Q: What does r2SCAN+rVV10 give for Y2BiTe (P63/mmc)?
A: The total magnetic moment per atom is 0.00 μ_B/atom.

Q: What does r2SCAN+rVV10 give for F$_{4}$N$_{2}$O$_{2}$Zn (C2/m)?
A: The total magnetic moment per atom is 0.00 μ_B/atom.

Task: estimate the r2SCAN meta-GGA result for GaRh3O6 (R3).
Answer: total magnetic moment per atom 0.00 μ_B/atom

Task: estimate the r2SCAN meta-GGA result for O$_{38}$TiW$_{18}$ (P3).
Answer: total magnetic moment per atom 0.00 μ_B/atom

Q: What does optB86b-vdW give for CdO$_{8}$Tc$_{2}$ (P$\bar{3}$m1)?
A: The total magnetic moment per atom is 0.00 μ_B/atom.

Task: estimate the HSEsol result for Ga$_{2}$O$_{3}$ (Ia$\bar{3}$).
Answer: total magnetic moment per atom 0.00 μ_B/atom

Q: What does r2SCAN+rVV10 give for Cs3BaBi4O12 (Im-3m)?
A: The total magnetic moment per atom is 0.00 μ_B/atom.

Task: estimate the DFT (PBEsol) result for ReTi$_{2}$W (Fm$\bar{3}$m).
Answer: total magnetic moment per atom 0.00 μ_B/atom